First-principles data

Calculations on a surface Al atom (bonded to 3 O, and to F of the adsorbate; 0.2 Å above the adsorbate-free surface's top heavy atom) beside intact adsorbed CF4 on bare alpha-Al2O3 (0001) (at a coverage of 0.73/nm²) with HSE06 ΔSCF on r2SCAN+rVV10 geometries (remark: its lab check passed, but had no case like this; its calibration, in a metal, may not carry over) yield an Al 2p3/2 BE (vs. E_vac of the adsorbate-free surface, one-point calibration to experiment) of 79.05 eV.
With RPBE ΔSCF on r2SCAN+rVV10 geometries, we obtain for a surface Al atom (bonded to 6 Ru and 2 Al, and to O of the adsorbate; 0.1 Å above the adsorbate-free surface's top heavy atom) beside intact adsorbed hexafluoroacetylacetone (enol) on bare RuAl(110) (coverage 1.00 per nm²) (remark: its lab check passed, but had no case like this; its calibration, in a metal, may not carry over) an Al 2p3/2 BE (vs. E_F, one-point calibration to experiment) of 72.42 eV.
With r2SCAN ΔSCF on r2SCAN+rVV10 geometries, we obtain for a surface Al atom (bonded to 3 N, and to F of the adsorbate; 0.1 Å below the adsorbate-free surface's top heavy atom; one of 2 alike) beside reacted SiF4 (split into F3Si (on Al and N) and F (on Al)) on pristine AlN (10-10) facet (at a coverage of 1.08/nm²) (remark: its lab check passed, but had no case like this; its calibration, in a metal, may not carry over; other products may be lower) an Al 2p3/2 BE (vs. E_vac of the adsorbate-free surface, one-point calibration to experiment) of 78.42 eV.